A neutral Zn vacancy (site 2 of 3) in MgZn6O7 (Imm2) (28-atom cell, from the pure elements) was studied in HSE (remark: doubtful: it includes the strain energy of another functional's geometry), where its formation energy equals 7.0 eV.

Within SevenNet-0 (machine-learned potential), neutral antisite Co on the Ta sublattice (next to 12 Co, 2 Nb and 2 Ta) in TiTa2NbCo8 (Pmm2) (supercell size: 24 atoms, reference: pure elements) is found to have a formation energy of 0.9 eV.

A neutral vacancy on the Cu sublattice in YScCu (P4/nmm) (supercell size: 24 atoms, reference: pure elements) was studied in r²SCAN, where its formation energy equals 1.2 eV.

Neutral antisite Sb on the Pd sublattice (site 2 of 5) in Pd14InSb (P4/mmm) (supercell size: 32 atoms, reference: pure elements) was studied in PET-OMat-S (machine-learned potential), where its formation energy equals -1.6 eV.

Neutral antisite Zn on the Cd sublattice (next to 4 S) in Cd3Zn3S5Se (P1) (supercell size: 24 atoms, reference: pure elements) was studied in MACE-MPA-0 (machine-learned potential), where its formation energy equals -0.3 eV.

Neutral antisite N on the C sublattice (site 1 of 2) in K3ReC4N4O2 (P-1) (supercell size: 28 atoms, reference: pure elements) was studied in r²SCAN+rVV10, where its formation energy equals 0.4 eV.

Within r²SCAN, a neutral B vacancy in Zr3InB (Pm-3m) (35-atom cell, from the pure elements) is found to have a formation energy of 1.9 eV.

Within HSE, a neutral Si vacancy (site 4 of 4) in TaSi2C3 (Cm) (36-atom cell, from the pure elements) (remark: doubtful: it includes the strain energy of another functional's geometry) is found to have a formation energy of 2.7 eV.

Within rVV10, neutral antisite Sn on the Pt sublattice (site 1 of 2) in TiSnPt2Se8 (P3m1) (supercell size: 36 atoms, reference: pure elements) is found to have a formation energy of 0.1 eV.

A neutral vacancy on the S sublattice (site 2 of 3) in InGa7Se5S3 (P3m1) (supercell size: 48 atoms, reference: pure elements) was studied in LDA (remark: doubtful: it includes the strain energy of another functional's geometry), where its formation energy equals 2.3 eV.

A neutral vacancy on the N sublattice in Ti4InBiN2 (P-6m2) (supercell size: 32 atoms, reference: pure elements) was studied in GGA-PBEsol, where its formation energy equals 4.6 eV.

Within MS-B86bl, neutral antisite Rh on the Fe sublattice in SrFeRhAs2 (I-4m2) (supercell size: 25 atoms, reference: pure elements) (remark: doubtful: it includes the strain energy of another functional's geometry) is found to have a formation energy of -1.1 eV.

A neutral vacancy on the Al sublattice in LaAl2Si2 (I4/mmm) (supercell size: 45 atoms, reference: pure elements) was studied in r²SCAN+SOC (remark: doubtful), where its formation energy equals -0.1 eV.

A neutral Mg vacancy in Mg3Ag3Sn (P63/m) (28-atom cell, from the pure elements) was studied in r²SCAN+SOC (remark: doubtful: it includes the strain energy of another functional's geometry), where its formation energy equals 0.7 eV.

Neutral antisite Ni on the Al sublattice (next to 6 Ni) in Hf2PdNi3Al2 (P3m1) (supercell size: 32 atoms, reference: pure elements) was studied in r²SCAN, where its formation energy equals 1.6 eV.

Within MS2, a neutral vacancy on the Al sublattice (next to 1 As and 3 Sb) in In3Al3As5Sb (P3m1) (supercell size: 36 atoms, reference: pure elements) (remark: doubtful: it includes the strain energy of another functional's geometry) is found to have a formation energy of 2.9 eV.

A neutral Mg-on-Cu antisite (next to 4 Cu, 4 Mg and 4 Pd) in Mg2Pd3Cu3 (Pmmm) (32-atom cell, from the pure elements) was studied in PET-OMAD-S (machine-learned potential), where its formation energy equals -0.2 eV.

Within LDA, a neutral vacancy on the O sublattice (1-fold site) in PbTiO3 (P21/m) (supercell size: 30 atoms, reference: pure elements) (remark: doubtful: it includes the strain energy of another functional's geometry) is found to have a formation energy of 5.1 eV.

Within HSE, a neutral interstitial H atom in V3P (I-4) (supercell size: 32 atoms, reference: pure elements) (remark: doubtful: it includes the strain energy of another functional's geometry) is found to have a formation energy of -0.3 eV.

Within GGA-PBEsol, neutral antisite Mg on the Zr sublattice in Mg2ZrO4 (Fd-3m) (supercell size: 28 atoms, reference: pure elements) is found to have a formation energy of 7.6 eV.

Within MACE-MPA-0 (machine-learned potential), a neutral vacancy on the Mg sublattice in MgScGa (P31m) (supercell size: 27 atoms, reference: pure elements) is found to have a formation energy of 1.3 eV.

A neutral C vacancy in Ta2AlC (R3m) (28-atom cell, from the pure elements) was studied in mBEEF (remark: doubtful: it includes the strain energy of another functional's geometry), where its formation energy equals 2.2 eV.

A neutral Pt vacancy (site 3 of 4) in ZrTi2Pt9 (P4/mmm) (24-atom cell, from the pure elements) was studied in GGA-PBEsol, where its formation energy equals 2.4 eV.

Within r²SCAN, a neutral Ir vacancy (next to 8 Ir and 4 Ni) in RuIr6Ni (P4/mmm) (32-atom cell, from the pure elements) (remark: doubtful) is found to have a formation energy of 2.4 eV.

Within HSE, a neutral vacancy on the As sublattice (next to 1 B) in Al3B2As5 (Cm) (supercell size: 30 atoms, reference: pure elements) (remark: doubtful: it includes the strain energy of another functional's geometry) is found to have a formation energy of 3.7 eV.

Within PET-OMAD-S (machine-learned potential), a neutral In vacancy in Ca9In4N (P-1) (28-atom cell, from the pure elements) is found to have a formation energy of 1.4 eV.

Within GGA-PBEsol, a neutral interstitial Ar atom in Cu2ZnGeS2Se2 (Fmm2) (supercell size: 40 atoms, reference: pure elements) is found to have a formation energy of 3.5 eV.

Within HSE, a neutral vacancy on the As sublattice (site 2 of 4) in Ga6NPAs4 (Cm) (supercell size: 36 atoms, reference: pure elements) (remark: doubtful: it includes the strain energy of another functional's geometry) is found to have a formation energy of 2.8 eV.

A neutral vacancy on the Au sublattice (site 4 of 4) in Au4In3Sb3 (P3m1) (supercell size: 30 atoms, reference: pure elements) was studied in r²SCAN, where its formation energy equals 0.4 eV.

A neutral In interstitial in ZrPdIn5 (P4/mmm) (28-atom cell, from the pure elements) was studied in GGA-PBEsol, where its formation energy equals 1.9 eV.

A neutral S-on-Te antisite in HfZrS3Te (P2/m) (24-atom cell, from the pure elements) was studied in HSE06+D3(BJ) (remark: doubtful: it includes the strain energy of another functional's geometry), where its formation energy equals -1.3 eV.

A neutral interstitial H atom in Pt7Ag (Fm-3m) (32-atom simulation cell, Pt-rich chemical potentials) was studied in r²SCAN, where its formation energy equals 0.5 eV.